Calculated properties

We ran r2SCAN meta-GGA on an In atom (bonded to 6 O; 3.19 Å from the defect) at an O vacancy holding one H (charge -1; as H on metal; the missing O was bonded to 2 Ga and 1 Zn; nearest metals Zn at 1.4 Å, Ga at 1.4 Å, Ga at 2.0 Å, Zn at 3.4 Å and Zn at 3.7 Å) in a-InGaZnO4 (cooling rate 3 K/ps) (remark: not checked against measurements; a learned potential made the glass; it may ionize in a larger cell; metals trap two of the electrons, and in HSE06 such forms are almost never as stable as charge +1; without the cell's charged background, about 0.2 eV higher per unit of positive charge; with the core hole its sign may differ) and found that its In 1s binding energy shift without final-state effects, relative to the In average in the defect-free film is 0.34 eV and its initial-state indium 1s core-electron binding energy minus that of the same atom without the defect is 0.15 eV.

We ran LAK + Landauer transport on the sigma-9 symmetric tilt boundary in face-centred cubic iridium ((221) plane, [1-10] rotation axis) (remark: the same calculation in r2SCAN missed its lab check) and found that its RA product is 0.676 fΩ m², its 1 − T̄ (T̄ = mean electron transmission probability) is 56.5 % and its areal Landauer conductance is 0.8361 ×10¹⁵ S/m².

When the etch step Cl2(g) → Cl (on 1 O and 1 Ti) + Cl (on 1 Ti) (Cl2 breaking its Cl-Cl bond) on bare (001) face of tetragonal-phase SrTiO3, terminated by a TiO2 plane (surface unit cell of 1.21 nm²) is calculated with r²SCAN+rVV10, the zero-point vibrational energy correction to the barrier from the adsorbed state is 0.00 eV, the ZPVE correction to the saddle-point energy relative to isolated reactants is 0.03 eV, the ZPVE correction to the adsorption energy before reaction is 0.03 eV and the ZPE(product) − ZPE(separated reactants) is 0.04 eV.

When an isolated pair of neutral Ru and In atoms (lowest electronic state found, spin-unrestricted) is calculated with scalar-relativistic r²SCAN, the number of excess majority-spin electrons at a distance of 1.4 Å is 1, the number of excess majority-spin electrons at a distance of 1.5 Å is 1, the number of excess majority-spin electrons at a distance of 1.6 Å is 1, the number of excess majority-spin electrons at a distance of 1.8 Å is 3, the number of excess majority-spin electrons at a distance of 2 Å is 3 and the number of excess majority-spin electrons at a distance of 2.2 Å is 3.

When an O atom (neighbours Ga at 1.87 Å (which has 4 O), Zn at 2.13 Å (4 O), In at 2.20 Å (5 O), In at 2.26 Å (4 O); 2.77 Å from the defect) at an O vacancy (charge +1; the missing O was bonded to 2 In and 1 Zn; nearest metals In at 2.1 Å, In at 2.3 Å, Zn at 2.3 Å, In at 3.0 Å and In at 3.2 Å) in amorphous In-Ga-Zn-O (In:Ga:Zn = 2:1:3) is calculated with LAK on r²SCAN geometries (remark: not checked against measurements; a learned potential made the glass; this form is never the stable one in HSE06), the A_iso(¹⁷O) is -61.4 MHz, the ¹⁷O hyperfine coupling Axx (smallest-magnitude principal value) is -51.5 MHz, the intermediate-magnitude principal value of the ¹⁷O hyperfine tensor is -51.8 MHz and the ¹⁷O hyperfine principal value (largest in magnitude) is -80.8 MHz.

When tricarbonyl(trimethylenemethane)ruthenium adsorbed on a full inhibitor layer of acetylacetone (enol) (bound by Hacac + OH* → C5H7O2* + H2O; 3.3 per nm²) on amorphous HfO2 surface with an OH density of 6.7 nm⁻² (1.19 nm² supercell, gas pressure 10 Pa) is calculated with transition-state theory on ωB97M-V//r²SCAN+rVV10 (remark: not checked against measurements; one patch of a glass that a learned potential made; with estimated vibrations), the base-10 logarithm of the equilibrium fractional coverage of the intact adsorbate at 250 °C, without reactions is -8.6.

We ran harmonic transition-state theory on rev-vdW-DF2 on the reaction Ru(CH2C(CH)CH2)(CO)3* → Ru(CO)3* + CH2C(CH)CH2* on Ru(0001) (remark: this method missed its lab check on barriers; only an estimate, as no saddle converged) and found that its log10(k_rev/s⁻¹) at 300 °C, per site at unit coverages is 8.4.

When Y/Nb co-substituted Pca2₁ Hf0.5Zr0.5O2 (Y on 12.5% of cation sites, Nb on 12.5% of cation sites) (zero stress, single Hf12Zr12Y4Nb4O64 SQS, single domain, axis 1 ∥ long axis, axis 3 ∥ P (fluorite reference)) is calculated with HSE06 hybrid DFT (remark: not checked against measurements), the elastic tensor component C44 is 85 GPa, the elastic tensor component C55 is 69 GPa and the elastic tensor component C66 is 112 GPa.

We ran PBE0-D3(BJ) on the gas-phase reaction SbI3 + HF → SbFI2 + HI and found that its absolute value of the TS imaginary frequency is 496 cm-1, its transition-state F-H bond length (bond being broken) is 1.172 Å, its transition-state Sb-I bond length (bond being broken) is 3.270 Å, its TS I-H bond distance (bond being made) is 1.872 Å and its TS Sb-F bond distance (bond being made) is 2.105 Å.

When a C atom (in C6H17HfN2O; bonded to 3 H and N; 3.9 Å above the adsorbate-free surface's top heavy atom) of the adsorbed product of the step O-Hf(NEtMe)3* + H2O → O-Hf(NEtMe)2(OH)* + HNEtMe (earlier: Hf(NEtMe)4 binds at O-H and loses NEtMe as HNEtMe) on SiO2(101) (α-cristobalite, single SiOH: 4.9 nm⁻²) (adsorbed at an areal density of 0.61/nm²) is calculated with r²SCAN ΔSCF on r²SCAN+rVV10 geometries (remark: not checked against measurements; the product may have lower forms), the C 1s binding energy shift vs. C bound to 3 H and N in gaseous TEMAH is -0.11 eV, the initial-state C 1s binding energy shift with respect to C bound to 3 H and N in gaseous TEMAH is 0.22 eV and the C 1s final-state shift vs. C bonded to 3 H and N in TEMAHf vapor is -0.33 eV.

When the gas-phase bond fission of HfCl3(OSiH3) yielding HfCl2(OSiH3) + Cl is calculated with PBE0-D3(BJ)//ωB97X-D3(BJ) (remark: not checked against measurements), the bond dissociation energy at 0 K is 5.23 eV.

We ran DFT (PBEsol) on the band of the bend of SiH bonded to two Cl and Ge (the lower in wavenumber of 2 such; one mode per cell) at the reacting site after the step SiH2Cl2(g) → SiHCl2* + H* (at the two atoms of one dimer (bare Si and bare Ge)) on adsorbate-free Si(001)-(2x1) (2.4 nm² supercell) (remark: not checked against measurements; the product may have lower forms) and found that its surface-normal component of the infrared intensity per cell is 76 km/mol.

We ran PBEsol on HSE06 geometries on F at the O position neighboring the H interstitial in m-O2Zr (charge +1, spin 1/2, on the O site with 3 Zr at a mean 2.09 Å, about C1 symmetry, nucleus: Zr with 7 O at 2.05 to 2.25 Å, 3.34 Å from the atom with the most spin) (remark: hardly checked against measurements for such a metal; this charge is never the stable one; much of the isotropic part may be the PAW potential's error; the isotropic part is numerically unsure by about 3 MHz; the orbital term is left out, and may be large; the isotropic part lacks core polarization) and found that its a_iso(⁹¹Zr) is -6.53 MHz.

We ran scalar-relativistic r²SCAN on an isolated pair of neutral Fe and Y atoms (lowest electronic state found, spin-unrestricted) and found that its S² expectation value at an internuclear distance of 0.25 Å is 0.76, its S² expectation value at an internuclear distance of 0.3 Å is 0.76, its S² expectation value at an internuclear distance of 0.35 Å is 3.76, its S² expectation value at an internuclear distance of 0.4 Å is 3.76, its S² expectation value at an internuclear distance of 0.45 Å is 3.75 and its S² expectation value at an internuclear distance of 0.5 Å is 0.85.

When a single Ru adatom on Mo(110) with Ge in a quarter of its top layer is calculated with transition-state theory on r²SCAN+rVV10 (remark: not checked against measurements; the added element's arrangement is assumed; the prefactor is assumed, and may be tenfold off), the Γex per path for adatom exchange with a surface atom at 25 °C is 53000 s⁻¹, the Γex per path for adatom exchange with a surface atom at 100 °C is 1.7e+06 s⁻¹, the Γex per path for adatom exchange with a surface atom at 250 °C is 8.7e+07 s⁻¹ and the Γex per path for adatom exchange with a surface atom at 400 °C is 7.8e+08 s⁻¹.

When a C atom (in C2H5; bonded to 2 H and C, and to 3 W of the surface) of reacted EtI (split into C2H5 (on W) and I (on W)) on bare W(110) (coverage 0.88 per nm²) is calculated with r²SCAN ΔSCF on r²SCAN+rVV10 geometries (remark: not checked against measurements; other products may be lower), the core-level C 1s binding-energy shift (relative to C bonded to 2 H, C and I in gaseous EtI, after adding the adsorbate-free surface's work function) is -1.76 eV, the initial-state part of the C 1s shift (relative to C bonded to 2 H, C and I in gaseous EtI, after adding the adsorbate-free surface's work function) is 1.21 eV and the final-state (screening) part of the C 1s shift (relative to C bonded to 2 H, C and I in gaseous EtI, after adding the adsorbate-free surface's work function) is -2.97 eV.

When the Ni(OH)⁻ + Cl dissociation channel of electron attachment to an isolated NiCl(OH) molecule is calculated with r²SCAN-D4//ωB97X-D3(BJ) (remark: not checked against measurements; a ground state's spin is unsure), the thermodynamic energy threshold E_thr at 0 K is 3.30 eV.

When a free-standing 1.21 nm thick (110) film of Rh [Fm-3m] (9 atomic layers, with 9.8 Cl atoms/nm² adsorbed in an ordered layer on the top face, 300 K, current along [001]) is calculated with r2SCAN meta-GGA (remark: not checked against measurements; magnetic here, unlike the bulk, perhaps spuriously; functionals differ widely on its moments; the adsorbed atoms are so close that they probably repel and overlap), the width-normalised ballistic conductance for a chemical potential shift of -0.2 eV is 18.3 G₀/nm, the width-normalised ballistic conductance for a chemical potential shift of -0.1 eV is 18.4 G₀/nm, the width-normalised ballistic conductance for a chemical potential shift of +0.1 eV is 18.7 G₀/nm and the width-normalised ballistic conductance for a chemical potential shift of +0.2 eV is 19.1 G₀/nm.

We ran DFT-LDA on In-substituted AlN in the layered hexagonal phase, kept flat, with In at 4.17% cation-site occupancy (relaxed lattice parameters and positions (zero stress), one Al46In2N48 SQS, no configurational averaging) (remark: not checked against measurements) and found that its a-axis length is 3.292 Å and its c-axis length is 4.152 Å.

We ran r2SCAN meta-GGA on MoSi2 [I4/mmm] (C11b structure, in hydrostatic tension) and found that its ρv² of the softest acoustic branch in the long-wave limit (mean linear strain ε = 10%) is 68.0 GPa.

We ran r²SCAN+rVV10 on r²SCAN geometries on Al interstitial in hydrogenated amorphous silicon carbonitride (a-SiCN:H, 21 at.% H) (charge state +1, EF at midgap, averaged over the lowest-energy site of each cell) (remark: not checked against measurements; the glass is a bond-switching model; the guest binds to a flaw of the glass in some cells; the glass settled further in some cells) and found that its solution energy with respect to elemental bulk Al is -1.73 eV and its incorporation energy relative to an isolated Al atom is -5.47 eV.

When boron-doped wurtzite Al0.75Sc0.25N (2.08% of cation sites) (stress-free, one Al35Sc12BN48 SQS, homogeneous ferroelectric reversal along the path through the layered-hexagonal nonpolar reference) is calculated with HSE06 on r²SCAN+rVV10 geometries (remark: not checked against measurements), the energy barrier for polarization reversal is 118.2 meV per formula unit.

We ran LC-ωPBE-D3(BJ)/SMD//B3LYP-D4 on the aqueous cleavage of the In-N bond of InCl2(H2O)-NH2 (a cluster model of InN) by OH⁻ (3 further explicit waters, etchant at 1 mol/L, hydrolysis) (remark: this method missed its lab check; the change with temperature is unreliable; the metal has fewer neighbors than in many solids, so may react far more easily than its film; the metal may hold too few waters; ωB97M-V's barriers on metals are below measured ones) and found that its log10(k_Eyring/s⁻¹) per bond at 80 °C with 1 mol/L etchant is 6.6.

When the first intermediate in the aqueous cleavage of the Si-O bond of Si(OH)F2-OSi(OH)3 (a cluster model of SiO2) by acid hydrolysis with H3O⁺ (3 further explicit waters, etchant at 1 mol/L, associative path; at this point: adduct) is calculated with B3LYP-D4/C-PCM, the Si-O bond distance (bond to the leaving group) is 1.633 Å.

We ran PBE0-D3(BJ) on gaseous InCl2(NEtMe) and found that its shortest In-Cl bond length (center to ligand) is 2.307 Å, its longest center-to-ligand In-Cl distance is 2.322 Å, its d(In-N), centre to ligand is 1.989 Å, its IAO net atomic charge on the central indium atom is 1.00 e and its Bader charge of the central In atom is 1.61 e.

When the gas-phase oxidative addition RhCl(CO) + NH3 → RhH(NH2)Cl(CO) is calculated with ωB97X-D3(BJ), the ΔS‡(298 K, 1 bar) from separated reactants on the triplet surface is -117.7 J/(mol K) and the ZPE term in the triplet-channel enthalpy barrier referenced to infinitely separated reactants is -8.9 kJ mol⁻¹.

When AsGaIn≡As• near Al2O3 on As-terminated In0.5Ga0.5As(001) (1.4 Å into the In0.5Ga0.5As from interface 2, the lower As-terminated (001) face of In0.5Ga0.5As against Al2O3, total charge 0, reaction: among the atoms of As• + HCl, a step that breaks As-H and forms As-H) is calculated with r2SCAN meta-GGA (remark: one path at one site in one model; a more direct path may be much lower; not checked against measurements), the transition-state energy relative to the isolated neutral dangling bond and gas-phase HCl is 0.61 eV.

We ran r²SCAN ΔSCF on HSE06 geometries on a Si atom (bonded to 4 O at 1.58 to 1.75 Å; 2.3 Å from the defect's centre; 2.5 Å into the amorphous SiO2 from the interface) at interstitial H (charge +1; 1.2 Å into the amorphous SiO2 from the interface) in a stack of SiO2 on (111)-oriented Si (remark: atoms' shifts narrowly missed their lab check; one small model of the interface; a lower structure may be missing; the frozen core made Si's shifts 12% too large in test molecules) and found that its defect-induced shift in the Si 2p binding energy of the same atom is 1.47 eV.

When a single gas-phase pair of neutral N and Zr atoms (most stable electronic state found) is calculated with scalar-relativistic r²SCAN, the HOMO energy at 0.45 Å is -3.95 eV, the HOMO energy at 0.5 Å is -3.65 eV, the HOMO energy at 0.6 Å is -3.37 eV, the HOMO energy at 0.7 Å is -3.13 eV, the HOMO energy at 0.8 Å is -2.20 eV and the HOMO energy at 0.9 Å is -2.15 eV.

We ran r²SCAN-D4//ωB97X-D3(BJ) on the loss of SH from BBr2(SH) to give BBr2 in the gas phase (remark: not checked against measurements) and found that its bond dissociation energy at 0 K is 4.26 eV.

We ran ωB97X-D3(BJ) on the transition state in the vapor-phase reaction of Si(CH3)3(OCH3) and Si(OCH3)(OSiH3)3 (product Si(CH3)3(OSi(OSiH3)3), byproduct CH3OCH3) (singlet path; second reactant: a molecular model of a methoxy group; surface modeled: silica) and found that its magnitude of ν_imag is 665 cm-1 and its sum of Hirshfeld atomic charges Σq over the fragment from reactant 1 is -0.01 e.

We ran detailed balance with unit sticking on RPBE//rev-vdW-DF2 on CH3NH2 adsorbed on Ru/Si-terminated CsCl-type RuSi(110) (remark: the same calculation in rev-vdW-DF2 missed its lab check on binding energies) and found that its log10 of the rate constant for desorption in s⁻¹ at 200 °C is 12.4, its log10 of the rate constant for desorption in s⁻¹ at 300 °C is 13.1 and its log10 of the rate constant for desorption in s⁻¹ at 400 °C is 13.5.